Calculated properties

Compound; Symmetry; Case; Method; log10 of the Cl tracer diffusion coefficient (or its upper bound) at 600 K with 2% Cl vacancies, from MD with a universal interatomic potential [cm²/s]; log₁₀ Cl-ion conductivity (or upper bound) at 600 K with 2% Cl vacancies from MD with a universal interatomic potential [S/cm]
YBiCl₆; P3̄, no. 147; element: Cl, temperature: 600, vacancies: 2; PET-MAD, by classical dynamics; -6.83; -1.89